Simulation summary

* MgCN2 in R-3m: r2SCAN electron occupation of the 2p subshell per carbon atom 1.9, normalized first moment of the occupied C 2p projected density of states about the VBM -5.05 eV, electron occupation of the 2p subshell per nitrogen atom 4.2, normalized first moment of the occupied N 2p projected density of states about the VBM -3.61 eV
* Ni3Zn5 in Cmmm: r2SCAN electron occupation of the 3d subshell per nickel atom 9.1, nickel 3d band centre (filled states only, Fermi level at zero) -1.88 eV, electron occupation of the 3d subshell per zinc atom 10, zinc 3d band centre (filled states only, Fermi level at zero) -7.77 eV
* C₃H₅N₃O₅Sr in Ima2, orthorhombic: r2SCAN+rVV10 electron occupation of the 1s subshell per hydrogen atom 0.4, normalized first moment of the occupied H 1s projected density of states about the VBM -6.88 eV
* Ba₄SnGe in C2/c, monoclinic: r2SCAN electron occupation of the 4s subshell per germanium atom 1.8, germanium 4s band centre (filled states only, Fermi level at zero) -7.36 eV, electron occupation of the 4p subshell per germanium atom 4.1, germanium 4p band centre (filled states only, Fermi level at zero) -1.14 eV